DFT results

Q: What does DFT-HSE06 give for K on Al's site in wurtzite AlN (space group P63mc) (charge +1, spin 3/2, about C3v symmetry, nucleus: N with 4 Al at 1.90 to 1.97 Å and 1 K at 2.92 Å, 3.19 Å from the atom with the most spin) (remark: a state with opposed spins is lower; the ground state is unsure)?
A: The isotropic ¹⁴N hyperfine coupling a is 0.80 MHz, the axial ¹⁴N hyperfine coupling b (A∥ = a + 2b) is 0.15 MHz, the quadrupole coupling eQVzz/h of ¹⁴N is 0.24 MHz, the field-gradient asymmetry η is 0.00, the net spin on the atom (in its Voronoi cell) is 0.022 electrons and the net s spin on the atom (in its PAW sphere) is 0.001 electrons.